Simulation summary

[r2SCAN+rVV10] Ba-doped tetragonal (P42/nmc) Hf0.5Zr0.5O2 with Ba on 3.12% of cation sites and compensating vacancies on 1.56% of O sites, polar-phase (001) in-plane lattice, ε∥ = +1%, this phase in its lowest-energy epitaxial orientation, single quasirandom Zr16Hf15BaO63 supercell (remark: not checked against measurements; the tetragonal cell is distorted, and is tetragonal only on average): shortest pseudocubic lattice parameter = 5.093 Å, intermediate pseudo-cubic cell parameter = 5.100 Å, pseudocubic long-axis length = 5.325 Å
[DFT-PBEsol] antipolar orthorhombic (Pbca) ZrO2 with In on 3.12% of the cation sites and Ta on 3.12% of the cation sites, stress-free, one quasi-random Zr30InTaO64 cell (remark: not checked against measurements): shortest pseudocubic lattice parameter = 5.019 Å, intermediate pseudo-cubic cell parameter = 5.071 Å, pseudocubic long-axis length = 5.245 Å
[DFT-r2SCAN] ZrO2, tetragonal, S.G. P42/nmc, cation sites 6.25% Lu and 6.25% Ta, no applied stress, one SQS realization with cell contents Zr28Lu2Ta2O64 (remark: not checked against measurements): shortest pseudocubic lattice parameter = 5.095 Å, intermediate pseudo-cubic cell parameter = 5.101 Å, pseudocubic long-axis length = 5.231 Å
[r2SCAN+rVV10] Ca-doped tetragonal (P42/nmc) HfO2 with Ca on 3.12% of cation sites and compensating vacancies on 1.56% of O sites, polar-phase (111) in-plane lattice, ε∥ = +2%, this phase in its lowest-energy epitaxial orientation, single quasirandom Hf31CaO63 supercell (remark: not checked against measurements; the tetragonal cell is distorted, and is tetragonal only on average): shortest pseudocubic lattice parameter = 5.085 Å, intermediate pseudo-cubic cell parameter = 5.100 Å, pseudocubic long-axis length = 5.200 Å
[DFT-PBEsol] monoclinic HfO2, space group P21/c, doped with aluminum (6.25% of cation sites) and containing 1.56% compensating oxygen vacancies, polar-phase (111) in-plane lattice, ε∥ = +3%, this phase in its lowest-energy epitaxial orientation, single quasirandom Hf30Al2O63 supercell (remark: not checked against measurements): shortest pseudocubic lattice parameter = 4.951 Å, intermediate pseudo-cubic cell parameter = 5.120 Å, pseudocubic long-axis length = 5.281 Å
[DFT (LDA)] tetragonal (P42/nmc) ZrO2 with Sr on 3.12% of the cation sites and compensating vacancies on 1.56% of the O sites, clamped to the polar phase's (001) plane at -1% biaxial strain, in its own lowest orientation, one quasi-random Zr31SrO63 cell (remark: not checked against measurements): shortest pseudocubic lattice parameter = 4.971 Å, intermediate pseudo-cubic cell parameter = 5.061 Å, pseudocubic long-axis length = 5.170 Å
[r2SCAN+rVV10] cerium-doped tetragonal-phase HfO2 (P42/nmc), doping level 18.8% of cation sites, no applied stress, one SQS realization with cell contents Hf26Ce6O64 (remark: the tetragonal cell is distorted, and is tetragonal only on average): shortest pseudocubic lattice parameter = 5.145 Å, intermediate pseudo-cubic cell parameter = 5.147 Å, pseudocubic long-axis length = 5.209 Å
[DFT-r2SCAN] monoclinic HfO2, space group P21/c, doped with strontium (3.12% of cation sites) and containing 1.56% compensating oxygen vacancies, polar-phase (001) in-plane lattice, ε∥ = -1%, this phase in its lowest-energy epitaxial orientation, single quasirandom Hf31SrO63 supercell (remark: not checked against measurements): shortest pseudocubic lattice parameter = 4.985 Å, intermediate pseudo-cubic cell parameter = 5.207 Å, pseudocubic long-axis length = 5.331 Å
[r2SCAN+rVV10] tetragonal (P42/nmc) ZrO2, clamped to the polar phase's (111) plane at +2% biaxial strain, in its own lowest orientation (remark: not checked against measurements): shortest pseudocubic lattice parameter = 5.114 Å, intermediate pseudo-cubic cell parameter = 5.115 Å, pseudocubic long-axis length = 5.249 Å
[DFT (LDA)] tetragonal (P42/nmc) Hf0.25Zr0.75O2 with Ge on 6.25% of the cation sites, stress-free, one quasi-random Zr23Hf7Ge2O64 cell (remark: not checked against measurements): shortest pseudocubic lattice parameter = 5.013 Å, intermediate pseudo-cubic cell parameter = 5.029 Å, pseudocubic long-axis length = 5.099 Å
[DFT-HSE06] monoclinic (P21/c) HfO2 with Yb on 12.5% of the cation sites and compensating vacancies on 3.12% of the O sites, stress-free, one quasi-random Hf28Yb4O62 cell (remark: not checked against measurements): shortest pseudocubic lattice parameter = 5.179 Å, intermediate pseudo-cubic cell parameter = 5.186 Å, pseudocubic long-axis length = 5.333 Å
[r2SCAN+rVV10] tin-doped tetragonal-phase Hf0.5Zr0.5O2 (P42/nmc), doping level 37.5% of cation sites, no applied stress, one SQS realization with cell contents Sn12Hf10Zr10O64 (remark: not checked against measurements): shortest pseudocubic lattice parameter = 5.062 Å, intermediate pseudo-cubic cell parameter = 5.063 Å, pseudocubic long-axis length = 5.350 Å